Computed values

Formula & Symmetry & System & Method & Remark & Result \\
\hline
intermetallic FePtNi & C2 & - & vdW-DF-cx & doubtful: it includes the strain energy of another functional's geometry & formation energy from the elements -0.14 eV/atom \\
Cs$_{2}$HPbSb & P2$_{1}$/m & - & HSE06 hybrid DFT & - & calculated minimum direct energy gap 0.719 eV \\
intermetallic CoNi$_{2}$Cu & I4/mmm & - & DFT-LDA & - & magnetic moment per atom 0.65 μB/atom \\
CaF2 & Fm-3m & Cu substituting for Ca, 1 in 8 & r2SCAN+D3(BJ)-ATM & - & energy of substitution 8.34 eV \\
hexagonal barium metatitanate & P6$_{3}$/mmc & Ti-site Cr ($\mathrm{Cr_{Ti}}$) (site 1 of 2), on 1 of 6 sublattice sites & WC & - & M$_{tot}$ per cell 2 μB; maximum spin magnetic moment on a single atom 1.832 μB \\
AsCaPSrZn & Cmc2$_{1}$ & neutral Zn antisite on the P site ($\mathrm{Zn_{P}}$), cell size N$_{atoms}$ = 30 & BEEF-vdW & - & M$_{tot}$ per cell 1 μB \\
intermetallic BaRhPd$_{2}$Ga$_{4}$ & R$\bar{3}$m & neutral native Ba interstitial ($\mathrm{Ba_{i}}$), 32-atom supercell, elemental reference states & r2SCAN meta-GGA & - & E$_{form}$ 3.27 eV \\
Ti3Ni2Si4 & C2/m & - & DFT (PBEsol) & - & density of states within about 0.4 eV of the Fermi energy 0.507 states/eV per atom \\
chalcopyrite BCuSe$_{2}$ & I$\bar{4}$2d & - & HSE06 hybrid DFT & - & volume 17.0 Å³ per atom \\
AuCuSi & F-43m & (110) surface, 6.1 Å film & DFT (PBEsol) & - & electron work function 4.74 eV \\
HfO$_{6}$SiSn$_{2}$ & R3 & freestanding sheet, number of layers: 3 & rVV10 & doubtful & ionization potential 4.76 eV \\
Ca2Ir4Ga3Al & P-4m2 & In substituting for Ga (4-fold site), 1 in 12 & GAM & doubtful: it includes the strain energy of another functional's geometry & energy of substitution 0.97 eV \\
aluminum sulfide Al$_{5}$S$_{8}$ & F$\bar{4}$3m & S-site P ($\mathrm{P_{S}}$) (3-fold site), on 1 of 32 sublattice sites & r2SCAN meta-GGA & - & density of states within about 0.4 eV of the Fermi energy 0.231 states/eV per atom \\
Ti2VO5 & C2/c & Pb substituting for Ti, 1 in 8 & r2SCAN+rVV10 & - & M$_{tot}$ per cell 10 μB; maximum spin magnetic moment on a single atom 1.945 μB \\
calcium hafnium tantalum nitride Ca$_{2}$HfTaN$_{4}$ & P2/m & N-site C ($\mathrm{C_{N}}$) (next to 3 Ca, 2 Hf and 1 Ta), on 1 of 16 sublattice sites & optB88-vdW & - & density of states within about 0.4 eV of the Fermi energy 0.170 states/eV per atom \\
V3Mo & Cmcm & (110) surface, 14.6 Å film & r2SCAN+D3(BJ)-ATM & - & density of states within about 0.2 eV of the Fermi energy 1.240 states/eV per atom \\
yttrium indium aluminum nitride YInAl$_{2}$N$_{4}$ & I$\bar{4}$ & neutral missing In atom ($\mathrm{V_{In}}$), 40-atom supercell, elemental reference states & r2SCAN+rVV10 & - & E$_{form}$ 5.51 eV \\
MgPb$_{5}$S$_{2}$Se$_{4}$ & P$\bar{1}$ & Pb-site In ($\mathrm{In_{Pb}}$) (next to 6 Se), on 1 of 20 sublattice sites & DFT (PBEsol) & - & lattice parameter along the a axis 4.191 Å; unit-cell parameter b 8.421 Å; c 9.417 Å; average distance from the dopant site to its 6 nearest neighbors 2.995 Å; volume change per atom -0.533 % \\
RhNi3 & I4/mmm & - & r2SCAN meta-GGA & - & density of states within about 0.2 eV of the Fermi energy 1.045 states/eV per atom; average electron speed at the Fermi level 2.951 10⁵ m/s; electron spin polarization in an energy window around E$_{F}$ -65.44 %; maximum spin magnetic moment on a single atom 0.856 μB \\
AsCoO$_{4}$ & Imma & - & HSE06 hybrid DFT & - & lattice parameter along the a axis 5.592 Å; unit-cell parameter b 5.641 Å; c 7.862 Å; volumetric mass density 5.299 g/cm3; mean nearest-neighbour (NN) spacing 1.838 Å; minimum nearest-neighbour distance 1.793 Å \\
Cd$_{4}$S$_{4}$TeZn & Cm & neutral missing S atom ($\mathrm{V_{S}}$) (site 4 of 4), cell size N$_{atoms}$ = 30 & HSE06 hybrid DFT & - & calculated ε(lowest unoccupied) − ε(highest occupied) 0.503 eV \\
Ga4Al3N7 & R3m & O substituting for N (site 1 of 7), 4.76% O & HSE06 hybrid DFT & - & calculated largest E$_{g}$ near the Fermi energy 2.916 eV; calculated ε(lowest unoccupied) − ε(highest occupied) 0.000 eV \\
V3Ru2Fe2 & R-3m & (0001) surface, 11.8 Å film & r2SCAN+rVV10 & doubtful & electron work function 4.33 eV \\
Pb$_{4}$SSe$_{2}$Te & R3m & (11$\bar{2}$0)-oriented surface, film thickness 10.8 Å & HSE03 & - & calculated bandgap energy 1.08 eV \\